{"formula": "SrCr₃Si", "sg": "P2₁/m, monoclinic", "xc": "DFT (r2SCAN)", "magnetic moment per atom [μB/atom]": 0.01}
{"formula": "W₃N₅", "sg": "Cmcm, orthorhombic", "xc": "DFT (r2SCAN)", "formation energy [eV atom⁻¹]": -0.24}
{"formula": "CoHfSnO₆", "sg": "P1̄, triclinic", "xc": "r2SCAN+U+rVV10", "formation energy [eV atom⁻¹]": -2.20}
{"formula": "ZrPt3Si", "sg": "P4/nmm", "xc": "DFT (r2SCAN)", "magnetic moment per atom [μB/atom]": 0.00}
{"formula": "germanium tetrafluoride (110) surface", "sg": "I4̄3m, cubic", "xc": "DFT (r2SCAN)", "surface energy per unit area [J/m²]": 0.06}
{"formula": "SrNiC", "sg": "C2/m", "xc": "DFT (r2SCAN)", "mass density [g/cc]": 4.76, "decomposition energy (negative if stable) [meV/atom]": 48, "crystal binding energy relative to isolated atoms [eV atom⁻¹]": 4.80, "DOS at the Fermi level [per eV per atom]": 0.23}
{"formula": "Zn₃WO₆", "sg": "Pna2₁, orthorhombic", "xc": "DFT (r2SCAN)", "formation energy [eV atom⁻¹]": -1.90}
{"formula": "GaHfSbO6", "sg": "P321", "xc": "r2SCAN+rVV10", "formation energy [eV atom⁻¹]": -2.48}